According to rev-vdW-DF2, NH2 adsorbed on Si-terminated TaSi2(10-12) precovered with 7.9 N per nm² (1.53 nm² cell) (remark: the surface itself rearranges; the search may have missed a lower arrangement of the layer; may include a further rebuilding of the surface) has a sum of net atomic Bader charges over the adsorbate of -0.79 e, a work function shift upon adsorption of -0.26 eV and a wavenumber of the stiffest harmonic adsorbate mode of 3385 cm-1. At the RPBE on r2SCAN geometries level, Na on Al's site in Ti2AlC in P63/mmc (remark: not checked against measurements; a structure wasn't relaxed in its final electronic state) shows a Na impurity formation energy, referenced to bulk Na and bulk Al of 2.77 eV. At the r2SCAN with a full core hole level, an O atom (neighbours Ga at 1.85 Å (which has 4 O), Zn at 1.98 Å (4 O), Zn at 1.98 Å (4 O), Zn at 2.33 Å (5 O)) in amorphous Ga-Zn mixed oxide with a molar Ga-to-Zn ratio of 1:5 (sample 7, generated by quenching, no defect introduced, smeared by 1 eV, energy axis anchored to the peak position measured for ZnO) (remark: such values missed their lab check; a learned potential made the glass) shows a rising-edge energy at 0.25 Mb in the O K-edge absorption spectrum of 532.25 eV, a center of gravity of the O K-edge absorption from 528 to 548 eV of 538.53 eV, an O K-edge XANES peak energy (peak 1 of 2) of 535.8 eV and a photon energy of O K-edge absorption peak 2 of 2 of 544.8 eV. According to DFT (PBEsol), an isolated [110] nanowire with a diameter of 1.27 nm, made of Co in Fm-3m, No. 225 (30 atoms per unit cell) has a mean relative bond-length change Δd/d0 on relaxing the ideal bulk-truncated structure of -1.0 % and a max. NW cross-sectional width (nucleus to nucleus) of 12.0 Å. At the LAK on r2SCAN geometries level, an O atom (bonded to 3 In and 1 Zn; 3.20 Å from the defect) at interstitial H (charge -1; as a hydroxyl; nearest metals In at 2.6 Å, In at 2.7 Å, In at 3.2 Å, In at 3.2 Å and In at 3.4 Å) in amorphous In-Zn mixed oxide with a molar In-to-Zn ratio of 1:1 (remark: such values missed their lab check; a learned potential made the glass; it may ionize in a larger cell; metals trap two of the electrons, and in HSE06 such forms are almost never as stable as charge +1) shows a ¹⁷O quadrupolar coupling constant C_Q of 1.40 MHz. At the r2SCAN molecular dynamics level, the recoil ejection of Cl from the surface of initially bare cubic TaN(100), then modified (added Cl: 7.8 per nm²) (single trajectory, topmost Cl bonded to 1 surface Ta atom and given 4.227 eV of kinetic energy along the outward normal, 0.77 nm² supercell, T = 0 K) shows a sphere-integrated magnetic moment on the Cl after 13.02 fs of 0.00 Bohr magnetons, a sphere-integrated magnetic moment on the Cl after 24.98 fs of 0.00 Bohr magnetons, a sphere-integrated magnetic moment on the Cl after 41.73 fs of 0.15 Bohr magnetons, a sphere-integrated magnetic moment on the Cl after 64.18 fs of 0.31 Bohr magnetons and a sphere-integrated magnetic moment on the Cl after 89.45 fs of 0.42 Bohr magnetons. At the DFT (r2SCAN) level, a P vacancy near the interface of Al2O3 on In-terminated InP(001) (8.0 Å into the InP from interface 1, the upper cation-terminated (001) face of InP against Al2O3, at a site bonded to 4 In, Fermi level at the VBM of InP, against black P) (remark: one site in one model; not checked against measurements) shows a formation energy of the defect with charge q = +1 of 2.10 eV, a formation energy of the defect with charge q = 0 of 2.94 eV and a formation energy of the defect with charge q = -1 of 3.65 eV. According to rev-vdW-DF2, the band of the antisymmetric Mo-O stretch of O bonded to two Al and Mo (mixed with the skeletal bend at Al bonded to six O; one mode per cell) at the reacting site before the step O-H* + (O)2MoF4* → (O)3MoF3* + HF (earlier: MoF6 binds at O-H and loses F as HF, then the grafted group loses F as HF to another O-H) on hydroxylated (0001) surface of α-Al2O3 at a bridging OH coverage of 15.3 nm⁻² (simulation cell of 1.4 nm²) (remark: not checked against measurements; less sure, as it couples to atoms that were held) has an IR band intensity per simulation cell (electric field along the surface normal) of 23 km/mol. At the HSE06-D3(BJ)//r2SCAN+rVV10 with a ωB97M-V cluster correction level, the etch step (*N)2(*NH)ZrF + HF(g) → (*N)2ZrF2···*NH2 (HF adding across the Zr-N back bond (to *NH); Zr in place of the reacting Si atom; the site also has a dative bond to *NH) on β-Si3N4(0001) with NH2 and NH coverages of 6.0 and 6.0 nm⁻² (in-plane cell area of 1.50 nm²) (remark: r2SCAN+rVV10 missed its lab check on barriers) shows an E_act (measured from the beginning of the reaction pathway) of 0.61 eV, a transition-state energy relative to the separated reactants of -0.09 eV, a back-reaction barrier of 1.61 eV and an overall activation energy (maximum energy increase from any state to any subsequent state) of 0.61 eV. At the r2SCAN+rVV10 level, a single Ir adatom at an A step (with a square microfacet) of Ag(111) (remark: this method missed its lab check on metal adatoms; the adatom is metastable, as it's lower once it enters or rearranges the surface) shows an adatom adsorption energy at the lower step edge, referenced to the isolated atom (negative if bound) of -4.513 eV. According to B3LYP-D4/C-PCM, the aqueous cleavage of the Si-O bond of Si(CH3)F2-OSiH3 (a cluster model of a low-k organosilicate) by acid hydrolysis with H3O⁺ (3 further explicit waters, etchant at 1 mol/L, associative path) (remark: this method missed its lab check; probably too high, as the hydronium must stay beside the bond) has a Gibbs energy change at 25 °C on going from the structure at the foot of the ωB97M-V barrier to the one at its top of 101.0 kJ/mol. According to r2SCAN molecular dynamics, the recoil ejection of Al from the surface of initially clean Al(111) with 29.0 F atoms added per nm² (kick along the outward normal to the Al atom, which has 6 Al-F and 3 Al-Al bonds to the surface and lies 0.98 Å below the highest atom, 0.83 nm² cell at 0 K, one trajectory after a recoil of 22.91 eV) has a F_restoring on Al at t = 35.24 fs of 2.53 eV/Å, a F_restoring on Al at t = 41.44 fs of 2.37 eV/Å, a F_restoring on Al at t = 49.55 fs of 1.98 eV/Å, a F_restoring on Al at t = 56.92 fs of 1.59 eV/Å and a F_restoring on Al at t = 66.52 fs of 1.22 eV/Å.